Calculated properties

CNTi<sub>2</sub> in R-3m, #166, Li in an interstitial position (Li<sub>i</sub>) / r2SCAN / binding energy of one added Li atom -3.82 eV / voltage for one added Li atom -3.82 V / volume that one added Li atom takes up 8.5 Å³ / change of the cell's net moment with one Li atom added 0.00 μB
Sr2Zn3As2O2 in I4/mmm, (105) surface / r²SCAN+rVV10 / semilocal electron affinity 2.91 eV / semilocal ionisation energy 3.95 eV
AgGaO<sub>4</sub>Zn<sub>2</sub> in I-42m, #121 / r2SCAN / binding energy of a hydrogen-like donor 29.0 meV / orbital radius of a hydrogen-like donor 25.0 Å / static permittivity that screens a point charge 9.9
BCo<sub>2</sub>GdNi<sub>2</sub> in Cmmm, #65, (100)-oriented surface / r2SCAN / work function 4.1 eV
Ca2Pd6P3 in P-62m / r2SCAN / magnetic moment 0.0 μB/atom
Ga<sub>2</sub>Mg<sub>2</sub>S<sub>5</sub> in P-3m1, #164 / r²SCAN+rVV10 / magnetic moment 0.0 μB/atom
cubic SiSr<sub>2</sub> in Fm-3m, #225 / r2SCAN / shear modulus 20 GPa / Young's modulus 49 GPa
ordered BTe<sub>0.0625</sub>Se<sub>0.9375</sub> in Cm, #8 / a fit to the RPA's screening (on r²SCAN's bands) / inverse range of the screening 1.29 Å⁻¹
ordered Hg<sub>0.75</sub>Cd<sub>0.25</sub>Se in Pmn2<sub>1</sub>, #31 / r²SCAN+rVV10 / elongation of the equilibrium shape 1.41 / flatness of the equilibrium shape 1.118 / share of the equilibrium shape on its main form of face 38 % / mean surface energy of the equilibrium shape 0.32 J/m² / formation energy of a 5 nm particle -0.271 eV per atom / sphericity of the equilibrium shape 0.92
LaO<sub>48</sub>Sr<sub>16</sub>Ta<sub>8</sub>Y<sub>7</sub> in I4/m, #87 / r²SCAN with spin-orbit coupling / share of Rashba's pattern in the conduction edge's spins in r2SCAN 0.00 % / valley splitting of the valence edge in r2SCAN 0.000 meV
N<sub>3</sub>Zr<sub>4</sub> in C2/m, #12, (31-1)-oriented surface / r2SCAN / adsorption energy of whole H2O in r2SCAN -0.74 eV
Cd<sub>2</sub>Se<sub>3</sub>Zn in Cc, #9, (22-1)-oriented surface / r²SCAN+rVV10 / surface energy 0.6 J/m2
LaNi<sub>2</sub>O<sub>6</sub>Sb in P-1, #2 / r²SCAN+U+rVV10 / shear modulus 70 GPa / Young's modulus 178 GPa
YbZn<sub>2</sub> in Imma, #74 / r2SCAN / magnetic moment 0.0 μB/atom
PdPt<sub>6</sub>Sc in P4/mmm, #123, C in an interstitial position (C<sub>i</sub>) / r2SCAN / binding energy of one added C atom -1.64 eV / volume that one added C atom takes up 9.1 Å³ / change of the cell's net moment with one C atom added 0.00 μB
KWSbO6 in Ima2 / r2SCAN / formation energy -2.1 eV/atom
AcNaS<sub>2</sub> in R-3m, #166 / r2SCAN / shear modulus 22 GPa / Young's modulus 55 GPa
BaCa2O3 in P-3m1 / a fit to the RPA's screening (on r²SCAN's bands) / inverse range of the screening 1.40 Å⁻¹
RbNd2AgS4 in Cmcm / r²SCAN+rVV10 / volume 26 Å³/atom
B<sub>6</sub>Co<sub>21</sub>Fe<sub>2</sub> in Fm-3m, #225 / r2SCAN / magnetic moment 1.3 μB/atom
Ba<sub>8</sub>O<sub>48</sub>SnSr<sub>8</sub>Ti<sub>15</sub> in I4mm, #107 / r²SCANh / volume 12 Å³/atom
Nb3Te2 in I4/mmm, (001) surface / RPBE / adsorption energy of H by RPBE 0.33 eV
Ir3Te8 in R-3 / PBEsol / shear modulus 56 GPa / Young's modulus 137 GPa
Er2GaAl3 in R-3m, (0001) surface / r2SCAN / surface energy 1.4 J/m2
AlIn<sub>2</sub>P<sub>3</sub> in I-4m2, #119, Sr at the In position (SrIn) / the study of a defect (r²SCAN, against HSE06's band edges, with one trapped carrier's self-interaction removed) / defect's formation energy in mid-gap, under the growth that favours it 2.07 eV / defect's formation energy in mid-gap on its cheapest site, under the growth that favours it 2.07 eV
S<sub>8</sub>Ta<sub>5</sub> in C2/m, #12 / r²SCAN+rVV10 / largest atomic moment 0.23 μB / magnetisation 0.00 T / size of the spin polarisation at Fermi level 0.00 % / lead of parallel spins over the best other order -6 meV per magnetic atom
MgO<sub>6</sub>Sr<sub>2</sub>Te in C2/m, #12, (10-1)-oriented surface / r²SCAN+rVV10 / surface energy 1.6 J/m2
LiBiSi2O6 in C2/c / r2SCAN / electronic permittivity by r2SCAN 3.44
Co<sub>8</sub>MoRh<sub>15</sub>S<sub>32</sub> in R-3m, #166 / r2SCAN / formation energy -0.6 eV/atom
arsenopyrite-type IrN<sub>2</sub> / HSE06 / theoretical least direct gap 1.75 eV / theoretical band gap with spin-orbit coupling 1.11 eV
OZr<sub>4</sub> in R-3, #148, (01-12)-oriented surface / r²SCAN+rVV10 / surface energy 2.2 J/m2
Al<sub>2</sub>Zr<sub>3</sub> in P4<sub>2</sub>/mnm, #136 / r²SCAN+rVV10 (remark: the magnetic order is undecided) / magnetic moment 0.0 μB/atom